AgScS<sub>2</sub> (space group I-42d) / r2SCAN / formation energy -1.30 eV atom⁻¹
BaSrS6 (space group C2), 1 + 1 superlattice / LDA (remark: doubtful: it includes the strain energy of another functional's geometry) / formation energy -1.18 eV atom⁻¹